Calculated properties

We ran DFT (PBE) on YScPt₂Bi₂ (P4̄m2) (remark: doubtful: it includes the strain energy of another functional's geometry) and found that its energy of mixing from YPtBi and ScPtBi in the F-43m structure is 8.254 meV/atom.